| formula | space group | method | result |
|---|---|---|---|
| NpPt3 | P63/mmc | r²SCAN | NN Pt–Pt separation 2.82 Å; minimum neptunium–platinum bond distance d_min 2.93 Å |
| Rb2SbClF6 | C2/m | r²SCAN | minimum antimony–fluorine bond distance d_min 1.89 Å; minimum rubidium–fluorine bond distance d_min 2.81 Å; minimum rubidium–chlorine bond distance d_min 3.22 Å |
| K4La3PuTe8 | R-3m | r2SCAN+rVV10 | minimum plutonium–tellurium bond distance d_min 3.18 Å; minimum lanthanum–tellurium bond distance d_min 3.23 Å; minimum potassium–tellurium bond distance d_min 3.50 Å |
| Hg3ReF6 | C2/m | r2SCAN+rVV10 | minimum rhenium–fluorine bond distance d_min 1.88 Å; NN Hg–Hg separation 2.90 Å |
| CsRbSiSeS2 | C2/m | r2SCAN+rVV10 | minimum silicon–sulfur bond distance d_min 2.07 Å; minimum silicon–selenium bond distance d_min 2.22 Å; minimum rubidium–sulfur bond distance d_min 3.32 Å; minimum cesium–sulfur bond distance d_min 3.51 Å |
| SbTe | Imm2 | r2SCAN+rVV10 | minimum antimony–tellurium bond distance d_min 2.91 Å |
| ScGa3 | P63/mmc | r²SCAN | NN Ga–Ga separation 2.74 Å; minimum scandium–gallium bond distance d_min 2.90 Å |
| SrPd2Sn2 | P4/nmm | r²SCAN | minimum palladium–tin bond distance d_min 2.66 Å; minimum strontium–palladium bond distance d_min 3.53 Å |
| LiSr2(CN2)I3 | Fd-3m | r²SCAN | minimum carbon–nitrogen bond distance d_min 1.23 Å; minimum strontium–nitrogen bond distance d_min 2.63 Å; minimum lithium–iodine bond distance d_min 2.93 Å |
| TaPd12Cu6 | R-3 | r²SCAN | minimum palladium–copper bond distance d_min 2.66 Å; minimum tantalum–palladium bond distance d_min 2.73 Å |
| Mg3Rh2PtIn3 | P-62m | r²SCAN | minimum magnesium–platinum bond distance d_min 2.65 Å; minimum magnesium–rhodium bond distance d_min 2.76 Å; minimum rhodium–indium bond distance d_min 2.85 Å |
| Fr2SiSb2 | Ibam | r2SCAN+rVV10 | minimum silicon–antimony bond distance d_min 2.61 Å; minimum francium–antimony bond distance d_min 3.88 Å |
| C9H10N3O9Sm | P-1 | r2SCAN+rVV10 | minimum oxygen–hydrogen bond distance d_min 0.97 Å; minimum nitrogen–hydrogen bond distance d_min 1.03 Å; minimum carbon–hydrogen bond distance d_min 1.08 Å; minimum carbon–oxygen bond distance d_min 1.25 Å; NN N–N separation 1.30 Å; minimum carbon–nitrogen bond distance d_min 1.35 Å |
| Ca2AgSi3 | Fddd | r²SCAN | NN Si–Si separation 2.33 Å; minimum silver–silicon bond distance d_min 2.45 Å; minimum calcium–silicon bond distance d_min 3.16 Å; minimum calcium–silver bond distance d_min 3.22 Å |
| Rb7Au4H | C2/m | r²SCAN | minimum rubidium–hydrogen bond distance d_min 2.62 Å; NN Au–Au separation 2.82 Å; minimum rubidium–gold bond distance d_min 3.47 Å |
| TcTeS | F-43m | r²SCAN | minimum technetium–sulfur bond distance d_min 2.31 Å; minimum technetium–tellurium bond distance d_min 2.82 Å |